First-principles data

According to PBEsol on HSE06 geometries, a pair made of Cd substituting for Ga and In substituting for Ga (CdGa–InGa) in wurtzite gallium nitride (charge 0, spin 1/2, about Cs symmetry, nucleus: In with 4 N at 2.10 to 2.11 Å, part of the defect, 5.15 Å from the atom with the most spin) (remark: the isotropic part lacks core polarization) has a Fermi contact hyperfine parameter a of ¹¹⁵In of -53.4 MHz and a b(¹¹⁵In) (A∥ = a + 2b) of 5.02 MHz.

According to PBEsol on HSE06 geometries, W on In's site next to a vacancy of In in bixbyite In2O3 [Ia-3] (charge +1, spin 1/2, on the In site with 6 O at a mean 2.18 Å and the In site with 6 O at a mean 2.19 Å, about C1 symmetry, nucleus: In with 6 O at 2.15 to 2.20 Å, 4.51 Å from the atom with the most spin) (remark: this charge is never the stable one; the isotropic part lacks core polarization) has a Fermi contact hyperfine parameter a of ¹¹⁵In of -40.2 MHz and a b(¹¹⁵In) (A∥ = a + 2b) of 1.89 MHz.

At the r²SCAN on HSE06 geometries level, As substituting for In (AsIn) in ZB indium phosphide (charge +1, spin 1/2, about Td symmetry, nucleus: In with 4 P at 2.56 Å, 4.97 Å from the atom with the most spin, mean of 12 alike) (remark: the isotropic part lacks core polarization; in a test radical the isotropic part was over 25% off the all-electron value) shows a Fermi contact hyperfine parameter a of ¹¹⁵In of -3.99 MHz and a b(¹¹⁵In) (A∥ = a + 2b) of -0.18 MHz.